PBE run on SnGeSi4 in I-4m2, No. 119 finished: computed band gap = 0.30 eV
LDA run on Al3GaSb4 in P-43m, No. 215 finished: volume = 28.2 Å³ per atom